Computed values

formula, space group, theory, result
Nd2Ti2O7, I-42d, r2SCAN, ion-clamped dielectric constant 5.43; lowest zone-centre optical mode frequency -39 cm^-1; highest optical phonon frequency for q → 0 including the nonanalytic term 749 cm^-1
Ca2CdP2, Cmc21, r2SCAN, ion-clamped dielectric constant 8.35
RhVO4, I41md, r2SCAN, ion-clamped dielectric constant 15.77
KBiO2, Cm, r2SCAN, ion-clamped dielectric constant 4.56; lowest zone-centre optical mode frequency 70 cm^-1; highest optical phonon frequency for q → 0 including the nonanalytic term 517 cm^-1; mean polar phonon frequency 99 cm^-1
HgB2S4, P-1, r2SCAN, ion-clamped dielectric constant 4.66
BaTeO3, P21/m, r2SCAN, ion-clamped dielectric constant 3.72
rhombohedral AgBiSe2, R-3m, r2SCAN, ion-clamped dielectric constant 19.15
CsBO2, Cmc21, r2SCAN, ion-clamped dielectric constant 2.54; lowest zone-centre optical mode frequency 42 cm^-1; highest optical phonon frequency for q → 0 including the nonanalytic term 1534 cm^-1